W4S3Se5 in P3m1, ε_biax = +2% in the (0001) plane, all other strains zero / PBE+D3(BJ) / computed band gap 0.6 eV
ScGaN2 in P3m1, (11-20) plane strained biaxially by +2% / GGA-PBE / computed band gap 1.9 eV
Au2PtSn in Fm-3m / GGA-PBEsol / computed band gap 0.0 eV
BiGaSeTe2 in R3m / LDA (VWN) / computed band gap 0.0 eV
GeSi3O8 in Immm / GGA-PBEsol / computed band gap 3.8 eV
SnGe4Si7 in Cm, [010] axis strained uniaxially by +1.5% / DFT-LDA / computed band gap 0.3 eV
tin dioxide in P2_13 / WC / computed band gap 2.2 eV; vs experiment: SnO2 (P42/mnm): band gap 3.7 eV (n-type)
RbYTiO4 in I4mm / GW (G0W0@PBE) / computed band gap 4.5 eV